Q: What does PBEsol (partly with r2SCAN force constants) + T-matrix and Boltzmann transport give for Nb replacing Si in 3C-SiC (1E20 defects/cc, defect charge +1, free-carrier scattering off) (remark: the same calculation in r2SCAN missed its lab check on dopants that give free carriers; the defect's scattering is probably a little low; may not be converged in the phonon mesh; from a small supercell, whose images affect the defect strongly)?
A: The lattice thermal conductivity κ_L at 200 K is 265 W m⁻¹ K⁻¹, the lattice thermal conductivity κ_L at 400 K is 152 W m⁻¹ K⁻¹ and the lattice thermal conductivity κ_L at 600 K is 109 W m⁻¹ K⁻¹.

Q: What does r2SCAN + T-matrix and Boltzmann transport give for Ca replacing Sn in rutile SnO2 (space group P4_2/mnm) (q = -2, defect density 1×10²⁰ cm⁻³, without phonon-carrier scattering, orientational average) (remark: this method missed its lab check on dopants that give free carriers; the defect's scattering is probably a little low)?
A: The lattice thermal conductivity κ_L at 200 K is 57.4 W m⁻¹ K⁻¹, the lattice thermal conductivity κ_L at 400 K is 28.0 W m⁻¹ K⁻¹ and the lattice thermal conductivity κ_L at 600 K is 18.6 W m⁻¹ K⁻¹.

Q: What does HSE06 (partly with r2SCAN force constants) + T-matrix and Boltzmann transport give for As replacing O in β-Ga2O3 (threefold-coordinated O site with two tetrahedral Ga neighbors, -1 charge state, As displaced off-site, free-carrier scattering neglected, defect concentration 1×10²⁰ cm⁻³, directionally averaged) (remark: the same calculation in r2SCAN missed its lab check on dopants that give free carriers; the defect's scattering is probably a little low)?
A: The lattice thermal conductivity κ_L at 200 K is 18.1 W m⁻¹ K⁻¹, the lattice thermal conductivity κ_L at 400 K is 9.47 W m⁻¹ K⁻¹ and the lattice thermal conductivity κ_L at 600 K is 6.59 W m⁻¹ K⁻¹.

Task: estimate the PBEsol (partly with r2SCAN force constants) + T-matrix and Boltzmann transport result for interstitial F in wurtzite ZnO (space group P63mc) (charge -1, no free-carrier scattering, 1e20 defects/cm³, averaged over directions) (remark: the same calculation in r2SCAN missed its lab check on dopants that give free carriers; the defect's scattering is probably a little low).
Answer: lattice thermal conductivity κ_L at 200 K 55.7 W m⁻¹ K⁻¹, lattice thermal conductivity κ_L at 400 K 26.5 W m⁻¹ K⁻¹ and lattice thermal conductivity κ_L at 600 K 16.6 W m⁻¹ K⁻¹

Task: estimate the r2SCAN + T-matrix and Boltzmann transport result for S on Ge's site in zinc-blende GeSi (space group F-43m) (ordered model, charge +1, 1 unpaired electron, no free-carrier scattering, 1e20 defects/cm³) (remark: this method missed its lab check on dopants that give free carriers; leaves out scattering by the defect's spin or reorientation; rough, as its electronic state depends on the k-points; the real, disordered material conducts heat much less well; its structure depends on the supercell's size).
Answer: lattice thermal conductivity κ_L at 200 K 65.3 W m⁻¹ K⁻¹, lattice thermal conductivity κ_L at 400 K 39.6 W m⁻¹ K⁻¹ and lattice thermal conductivity κ_L at 600 K 30.2 W m⁻¹ K⁻¹

Task: estimate the HSE06 (partly with r2SCAN force constants) + T-matrix and Boltzmann transport result for Fe replacing B in cubic BAs (space group F-43m) (neutral charge state, 1 unpaired electron, defect concentration 1 × 10²⁰ cm⁻³) (remark: the same calculation in r2SCAN missed its lab check; leaves out scattering by the defect's spin or reorientation; rough, as its spin state depends on the k-points).
Answer: lattice thermal conductivity κ_L at 200 K 76.1 W m⁻¹ K⁻¹, lattice thermal conductivity κ_L at 400 K 69.7 W m⁻¹ K⁻¹ and lattice thermal conductivity κ_L at 600 K 63.1 W m⁻¹ K⁻¹

Task: estimate the PBEsol (partly with r2SCAN force constants) + T-matrix and Boltzmann transport result for C on O's site in α-Al2O3 (space group R-3c) (charge +4, C relaxed off the site, like an interstitial beside a vacancy, no free-carrier scattering, 1e20 defects/cm³, averaged over directions) (remark: the same calculation in r2SCAN missed its lab check on dopants that give free carriers; the defect's scattering is probably a little low).
Answer: lattice thermal conductivity κ_L at 200 K 37.2 W m⁻¹ K⁻¹, lattice thermal conductivity κ_L at 400 K 18.2 W m⁻¹ K⁻¹ and lattice thermal conductivity κ_L at 600 K 12.9 W m⁻¹ K⁻¹

Task: estimate the r2SCAN + T-matrix and Boltzmann transport result for P on N's site in wurtzite AlN (space group P63mc) (charge +1, 1 unpaired electron, no free-carrier scattering, 1e20 defects/cm³, averaged over directions) (remark: this method missed its lab check on dopants that give free carriers; the defect's scattering is probably a little low; leaves out scattering by the defect's spin or reorientation).
Answer: lattice thermal conductivity κ_L at 200 K 162 W m⁻¹ K⁻¹, lattice thermal conductivity κ_L at 400 K 90.7 W m⁻¹ K⁻¹ and lattice thermal conductivity κ_L at 600 K 67.0 W m⁻¹ K⁻¹